AgVS2 [R3m] was studied in PET-OMat-S (machine-learned potential), where its lowest optical phonon at the zone centre (negative if imaginary) equals -44.17 cm⁻¹.

La2CI2 [P-3m1] was studied in BEEF-vdW, where its lowest optical phonon at the zone centre (negative if imaginary) equals -119.6 cm⁻¹.

Within PBEsol, TiTaNb [P3m1] is found to have a lowest optical phonon at the zone centre (negative if imaginary) of 124.2 cm⁻¹.

Within PET-OMAD-S (machine-learned potential), Sc2TeN [P4/mmm] is found to have a lowest optical phonon at the zone centre (negative if imaginary) of -251.4 cm⁻¹.

Bi5SnS5 [C2/m] was studied in PET-OMat-S (machine-learned potential), where its lowest optical phonon at the zone centre (negative if imaginary) equals -97.59 cm⁻¹.

Al3NbO7 [Pnma] was studied in MACE-MPA-0 (machine-learned potential), where its lowest optical phonon at the zone centre (negative if imaginary) equals -48.66 cm⁻¹.

La2RhPdB2N2 [P-4m2] was studied in PBEsol, where its lowest optical phonon at the zone centre (negative if imaginary) equals 109.8 cm⁻¹.

Cu2NiSn [R3m] was studied in PET-OMat-S (machine-learned potential), where its lowest optical phonon at the zone centre (negative if imaginary) equals 43.20 cm⁻¹.

Within PBEsol, Y3O2 [R-3m] is found to have a lowest optical phonon at the zone centre (negative if imaginary) of 82.23 cm⁻¹.

Within r2SCAN, Ag2PdO2 [Immm] (-1% biaxial strain in the (010) plane) is found to have a lowest optical phonon at the zone centre (negative if imaginary) of 34.02 cm⁻¹.

Within PBEsol, TiV5 [Cmmm] is found to have a lowest optical phonon at the zone centre (negative if imaginary) of 106.7 cm⁻¹.

Re3ZrS4Te4 [R3m] was studied in MACE-MPA-0 (machine-learned potential), where its lowest optical phonon at the zone centre (negative if imaginary) equals 70.06 cm⁻¹.